At the LDA level, Li substituting for Mg in MgCuSn (F-43m) (1 in 8) shows an electronic DOS in a window of about ±0.4 eV centered on the Fermi energy of 0.343 states/eV per atom.
At the PBEsol level, hexagonal NiSb shows an electronic DOS in a window of about ±0.4 eV centered on the Fermi energy of 0.521 states/eV per atom.
According to MS2, the Pd_Au defect in B2 MgAu (1 in 16) has an electronic DOS in a window of about ±0.4 eV centered on the Fermi energy of 0.269 states/eV per atom.
According to r²SCAN, V substituting for Ti in TiAl (P-3m1) (1 in 18) has an electronic DOS in a window of about ±0.4 eV centered on the Fermi energy of 0.758 states/eV per atom.
According to PBEsol, S substituting for N (next to 6 Zr) in HfZr3N4 (Pm-3m) (1 in 32) has an electronic DOS in a window of about ±0.4 eV centered on the Fermi energy of 0.316 states/eV per atom.
According to r²SCAN, the Nb_Ti defect in Hf3ZrTi2N6 (P-1) (1 in 4) has an electronic DOS in a window of about ±0.4 eV centered on the Fermi energy of 0.351 states/eV per atom.
At the LDA level, the neutral Al_Si defect in AlNbCSi (R3m) (28-atom cell) shows an electronic DOS in a window of about ±0.4 eV centered on the Fermi energy of 0.288 states/eV per atom.
At the vdW-DF-cx level, Zr substituting for Hf in Hf2SiAs3 (P-4m2) (25% Zr) shows an electronic DOS in a window of about ±0.4 eV centered on the Fermi energy of 0.299 states/eV per atom.
At the LDA level, Ga5Al3N3Sb4As (P3m1) shows an electronic DOS in a window of about ±0.4 eV centered on the Fermi energy of 0.243 states/eV per atom.
According to vdW-DF2, VAlO3 (R-3) (remark: doubtful) has an electronic DOS in a window of about ±0.4 eV centered on the Fermi energy of 0.348 states/eV per atom and a spin polarization near the Fermi level of 99.18 %.
According to PBEsol, FeCo6 (R-3) (remark: doubtful) has an electronic DOS in a window of about ±0.4 eV centered on the Fermi energy of 1.140 states/eV per atom.
At the MS2 level, WC-type TaN shows an electronic DOS in a window of about ±0.4 eV centered on the Fermi energy of 0.044 states/eV per atom.
According to PBE, IrCoCu2Al4 (Cmm2) has an electronic DOS in a window of about ±0.4 eV centered on the Fermi energy of 0.103 states/eV per atom.
At the PBEsol level, the As_Si defect in ScVSi2S2 (P4mm) (1 in 8) shows an electronic DOS in a window of about ±0.4 eV centered on the Fermi energy of 0.444 states/eV per atom, a spin polarization near the Fermi level of 2.80 % and a largest single-site spin moment (m_max) of 0.087 Bohr magnetons.
According to PBE, Be10HfZr (P6/mmm) has an electronic DOS in a window of about ±0.4 eV centered on the Fermi energy of 0.245 states/eV per atom.
At the r2SCAN+rVV10 level, Y3AgAu2Mg3 (Amm2) shows an electronic DOS in a window of about ±0.4 eV centered on the Fermi energy of 0.778 states/eV per atom.
At the r²SCAN level, the neutral O_i defect in HfTi3N4 (Pm-3m) (32-atom cell) shows an electronic DOS in a window of about ±0.4 eV centered on the Fermi energy of 0.403 states/eV per atom.
According to PBE+D3(BJ), HfTe2 (P-3m1) has an electronic DOS in a window of about ±0.4 eV centered on the Fermi energy of 0.275 states/eV per atom.
At the PBE level, the neutral V_Hf defect (site 1 of 3) in Hf5ZrN6 (P-3m1) (36-atom cell) shows an electronic DOS in a window of about ±0.4 eV centered on the Fermi energy of 0.274 states/eV per atom.
According to LDA, Bi substituting for Nb (site 3 of 3) in Nb5MoN6 (P-6m2) (20% Bi) has an electronic DOS in a window of about ±0.4 eV centered on the Fermi energy of 0.427 states/eV per atom.
At the LDA level, the N_C defect (site 1 of 4) in HfSi5C4Ge2 (Pmm2) (25% N) shows an electronic DOS in a window of about ±0.4 eV centered on the Fermi energy of 0.266 states/eV per atom.
According to PBE, the neutral V_Ti defect (site 3 of 3) in ZrTi3Si4 (Pm) (32-atom cell) has an electronic DOS in a window of about ±0.4 eV centered on the Fermi energy of 0.462 states/eV per atom.
At the revTPSS level, the neutral In_Ga defect in InGaNSb (R3m) (28-atom cell) shows an electronic DOS in a window of about ±0.4 eV centered on the Fermi energy of 0.245 states/eV per atom.
At the GFN1-xTB (tight binding) level, NbMo3Se8 (Pmm2) (remark: doubtful: it relaxed to a cell whose proportions differ from the given one's by over 8%) shows an electronic DOS in a window of about ±0.4 eV centered on the Fermi energy of 0.321 states/eV per atom.